Simulation summary

(0001)-oriented α-Al2O3 with a hydroxylated surface, 15.3 bridge-bonded OH per nm², reaction O-H* + O-AlBr2* → (O)2AlBr* + HBr (later ligand exchange; following O-H* + AlBr3 → O-AlBr2* + HBr; the grafted Al is bonded to one O and two OH of the surface), 1.37 nm² surface cell by ωB97M-V//r2SCAN+rVV10 (remark: not checked against measurements) => reaction energy to the separated products 0.77 eV, ΔE_rxn (adsorbed products, before desorption) 0.41 eV, energy required to desorb the gaseous product 0.36 eV
amorphous organosilicate dielectric (SiCOH) with a CH2 bridge fraction of 0.25 (model composition Si32C16O48H32), reaction Si-O + H2S → Si-SH + H-O of one molecule with one Si-O bond, lowest among the bonds of this kind examined by PBE0-D3(BJ) on r2SCAN+rVV10 geometries (remark: the same calculation in r2SCAN+rVV10 missed its lab check on reaction energies; the glass is a bond-switching model) => net reaction energy E_rxn (reference: molecule in vacuum and empty glass matrix, negative values favorable) 0.26 eV
La2O3 glass, reaction La-O + HCl → La-Cl + H-O of one molecule with one La-O bond, at one 2.78 Å bond picked for a low transition state and for a low product, with the attacked La bonded to 7 O, and the leaving O to 4 La at angles of 83°, 103° and 163° to the bond by r2SCAN on r2SCAN+rVV10 geometries (remark: the same calculation in r2SCAN+rVV10 missed its lab check on reaction energies; a learned potential made the glass; other bonds change too; the search is unsure in glasses with a metal; the molecule falls apart with no barrier; counted from a lower form of the glass) => net reaction energy E_rxn (reference: molecule in vacuum and empty glass matrix, negative values favorable) -2.52 eV
ZrBr2_ads + H_ads → ZrBr_ads + HBr_ads on the Al-terminated D023-ZrAl3(110) surface by rev-vdW-DF2 (remark: this method puts whole depositions too far uphill) => reaction energy for separately adsorbed reactants and products 2.00 eV
a-SiCN:H (21 at.% H, Si46N32C26H28), reaction Si-H + HBr → Si-Br + H2 of one molecule with one Si-H bond, one 1.49 Å bond chosen for a low-energy saddle point, first coordination shell 1 H + 3 C around the attacked Si and 1 Si around the leaving H by PBE0-D3(BJ) on r2SCAN+rVV10 geometries (remark: the same calculation in r2SCAN+rVV10 missed its lab check on reaction energies; the glass is a bond-switching model; this glass's gap and easiest reactions may be those of defects) => reaction energy (relative to the gas-phase molecule and pristine glass, by-product in the gas phase, negative if exothermic) -1.06 eV
elementary step *CH3CCHCCH2 → *CH3CCHCCH + *H over Sc/Si-terminated ScSi(010) (lattice parameters ordered c < a < b) by r2SCAN+rVV10//rev-vdW-DF2 (remark: not checked against measurements) => reaction energy for separately adsorbed reactants and products 0.09 eV
adsorbed HCOOH splitting into adsorbed HCO and OH on Ir(211) predosed with 1.6 (EtCp) per nm², surface cell area 1.82 nm² by rev-vdW-DF2 (remark: not checked against measurements) => reaction energy for separately adsorbed reactants and products -0.85 eV
the reaction SiH2Cl2* → SiH2Cl* + Cl* on Si-terminated MnP-type RhSi(011) (axes b < a < c) precovered with 4.4 PF3 per nm², 1.58 nm² cell by r2SCAN+rVV10//rev-vdW-DF2 (remark: not checked against measurements) => reaction energy for separately adsorbed reactants and products -0.68 eV
otherwise clean Ge(001)-2×1, reaction SiCl3* → SiCl2* + Cl* (decomposition of an adsorbed fragment; the group's Cl moves to a surface Ge atom that is two bonds from its site, and its Si atom bonds to a surface Ge atom that is two bonds from its site) at the two atoms of one dimer (Ge-SiCl3 and Ge-Cl), 2.56 nm² cell by r2SCAN+rVV10 (remark: not checked against measurements; a state with two lone dangling bonds may have a lower, spin-polarized form) => reaction energy, E(products) − E(reactants) 0.37 eV
cleavage of SiH2Cl2* into SiH2Cl* and Cl* on the (100) face of Co/Si-terminated CoSi predosed with 3.2 Me-amd per square nanometre, 1.56 nm² cell, Me-amd: N,N'-dimethylacetamidinate by rev-vdW-DF2 (remark: not checked against measurements; it may split as it lands; the layer rearranges into a lower form than its reference; the layer has a lower arrangement that the search missed) => reaction energy for separately adsorbed reactants and products -0.87 eV
HfO2 glass, reaction Hf-O + H2S → Hf-SH + H-O of one molecule with one Hf-O bond, one representative bond, d(Hf–O) = 2.01 Å, forming ∠Hf–O–Hf = 104° and 137°, attacked Hf bound to 5 O, leaving O to 3 Hf by r2SCAN on r2SCAN+rVV10 geometries (remark: the same calculation in r2SCAN+rVV10 missed its lab check on reaction energies; a learned potential made the glass; other bonds change too; the search is unsure in glasses with a metal; the attacked bond doesn't fully break) => net reaction energy E_rxn (reference: molecule in vacuum and empty glass matrix, negative values favorable) 2.85 eV
amorphous La2Si2O7, reaction La-O + H2S → La-SH + H-O of one molecule with one La-O bond, at one 2.41 Å bond picked for a low transition state, with the attacked La bonded to 7 O, and the leaving O to 1 Si and 2 La at angles of 97° and 121° to the bond by rev-vdW-DF2 on r2SCAN+rVV10 geometries (remark: the same calculation in r2SCAN+rVV10 missed its lab check on reaction energies; a learned potential made the glass; other bonds change too; the search is unsure in glasses with a metal; the attacked bond doesn't fully break) => net reaction energy E_rxn (reference: molecule in vacuum and empty glass matrix, negative values favorable) -0.59 eV
H-terminated Si(001)-(2×1) with rebonded SB steps, reaction SiH3(g) + H* → SiH4(g) (abstraction by a radical) at a surface Si atom that is rebonded to a step, 4.73 nm² surface cell by HSE06-D3(BJ)//r2SCAN+rVV10 with a CCSD(T) cluster correction (remark: not checked against measurements) => energy change on going from the separated reactants to the separated products -0.54 eV, E_rxn with the gaseous product still adsorbed, relative to the separated reactants -0.82 eV, energy required to desorb the gaseous product 0.28 eV
the reaction CHCC* → CCC* + H* on Al/Ru-terminated RuAl(110) by rev-vdW-DF2 (remark: not checked against measurements) => reaction energy for separately adsorbed reactants and products 0.17 eV
F-covered Si0.5Ge0.5(100) surface (2×1, 1 F on each dimer atom), etch step (*Ge)(*Si)GeF2 + F2(g) → (*Ge)GeF3 + *SiF (F2 breaking the Ge-Si back bond; once the site has reacted with 1 F2), Ge site (starting bonds F 1.72, F 1.78, Si 2.40, Ge 2.43 Å) whose 2.40 Å bond is broken, cell area 1.22 nm² by RPBE//r2SCAN+rVV10 (remark: not checked against measurements; one random arrangement of the alloy) => reaction energy E_rxn of product formation at the best site located, referenced to infinitely separated reactants -5.83 eV
the reaction Mo(NH2)(PF3)4* → Mo(NH)(PF3)4* + H* on Mo/N-terminated β-Mo2N(001) by RPBE//rev-vdW-DF2 (remark: this method puts whole depositions too far uphill; a bond is so stretched that an adsorbate may be little more than its pieces) => reaction energy for separately adsorbed reactants and products 0.04 eV